First-principles data

| crystal | space group | method | result | experimental value |
|---|---|---|---|---|
| CoFeHo | Imma | r2SCAN+rVV10 | ρ 9.96 g/cc; E_hull (compound itself excluded from the hull) 23 meV/atom; total DOS at the Fermi energy 0.50 per eV per atom | - |
| BiZr | Cmcm | rev-vdW-DF2 | ρ 9.93 g/cc; E_hull (compound itself excluded from the hull) -40 meV/atom; total DOS at the Fermi energy 0.66 per eV per atom | - |
| InAl7As8 | F-43m | r2SCAN+rVV10 | ρ 4.02 g/cc; E_hull (compound itself excluded from the hull) 8 meV/atom; cohesive energy per atom 3.90 eV/atom | - |
| Ho₂SBr₂ | R-3m | rev-vdW-DF2 | ρ 6.81 g/cc; E_hull (compound itself excluded from the hull) -61 meV/atom; total DOS at the Fermi energy 0.30 per eV per atom | - |
| InFe₇N₂ | Fm-3m | DFT (r2SCAN) | ρ 7.78 g/cc; E_hull (compound itself excluded from the hull) 80 meV/atom; cohesive energy per atom 4.46 eV/atom; total DOS at the Fermi energy 0.68 per eV per atom | - |
| BiCaO₃ | R3 | DFT (r2SCAN) | ρ 6.64 g/cc; E_hull (compound itself excluded from the hull) 12 meV/atom; cohesive energy per atom 4.58 eV/atom | - |
| Au₄Sr₃Ge₄ | Immm | DFT (r2SCAN) | ρ 8.61 g/cc; E_hull (compound itself excluded from the hull) -4 meV/atom; cohesive energy per atom 3.78 eV/atom; total DOS at the Fermi energy 0.43 per eV per atom | - |
| kaolinite (Al₂Si₂O₉H₄) | - | r2SCAN+D4 | ρ 2.64 g/cc; E_hull (compound itself excluded from the hull) 9 meV/atom | density = 2.6 g/cm³ (kaolinite) |
| InPd₂Dy₂ | P4/mbm | DFT (r2SCAN) | ρ 9.99 g/cc; E_hull (compound itself excluded from the hull) -18 meV/atom; total DOS at the Fermi energy 0.50 per eV per atom | - |
| Pr₂CF₂ | P-3m1 | HSE06+D3 | ρ 6.53 g/cc; E_hull (compound itself excluded from the hull) -19 meV/atom | - |
| chalcopyrite InLiTe₂ | - | r2SCAN+rVV10 | ρ 4.79 g/cc; E_hull (compound itself excluded from the hull) -31 meV/atom; cohesive energy per atom 3.07 eV/atom | density = 4.87 g/cm³ (tetragonal) |
| MoTa₆ | C2/m | DFT (r2SCAN) | ρ 15.90 g/cc; E_hull (compound itself excluded from the hull) 9 meV/atom; cohesive energy per atom 7.64 eV/atom; total DOS at the Fermi energy 1.04 per eV per atom | - |
| GaZnCuMn | Pmmm | DFT (r2SCAN) | ρ 7.85 g/cc; E_hull (compound itself excluded from the hull) 32 meV/atom; cohesive energy per atom 3.00 eV/atom; total DOS at the Fermi energy 0.26 per eV per atom | - |
| Na2Zn2Al | Immm | DFT (r2SCAN) | ρ 3.10 g/cc; E_hull (compound itself excluded from the hull) 45 meV/atom; cohesive energy per atom 1.74 eV/atom; total DOS at the Fermi energy 0.29 per eV per atom | - |
| Ti2Mo4Si5 | Ibam | DFT (r2SCAN) | ρ 6.48 g/cc; E_hull (compound itself excluded from the hull) 4 meV/atom; cohesive energy per atom 5.59 eV/atom; total DOS at the Fermi energy 0.56 per eV per atom | - |
| CdSbSe₂Cl | C2/m | r2SCAN+rVV10 | ρ 5.42 g/cc; E_hull (compound itself excluded from the hull) 12 meV/atom; cohesive energy per atom 2.87 eV/atom | - |
| AgVS2 | P63/mmc | DFT (r2SCAN) | ρ 5.28 g/cc; E_hull (compound itself excluded from the hull) 7 meV/atom; cohesive energy per atom 4.16 eV/atom; total DOS at the Fermi energy 0.03 per eV per atom | - |
| Li2Zr12O25 | P1 | hybrid DFT (HSE06) | ρ 4.18 g/cc; E_hull (compound itself excluded from the hull) 96 meV/atom | - |
| Li₂CsP | Pmmn | r2SCAN+rVV10 | ρ 2.99 g/cc; E_hull (compound itself excluded from the hull) -10 meV/atom; cohesive energy per atom 2.56 eV/atom | - |
| NeP₂ | P-3m1 | r2SCAN+D4 | ρ 1.99 g/cc; E_hull (compound itself excluded from the hull) 65 meV/atom | - |
| RbMg4P3 | R-3m | r2SCAN+rVV10 | ρ 2.40 g/cc; E_hull (compound itself excluded from the hull) 35 meV/atom; cohesive energy per atom 3.12 eV/atom | - |
| NaAs | P2₁/c | DFT (r2SCAN) | ρ 3.47 g/cc; E_hull (compound itself excluded from the hull) -27 meV/atom; cohesive energy per atom 2.49 eV/atom | - |
| PtCa₂N₂ | Immm | DFT (r2SCAN) | ρ 6.73 g/cc; E_hull (compound itself excluded from the hull) 150 meV/atom; cohesive energy per atom 4.59 eV/atom | - |
| VTiSr₃O₇ | I4mm | r2SCAN+U | ρ 5.13 g/cc; E_hull (compound itself excluded from the hull) 4 meV/atom | - |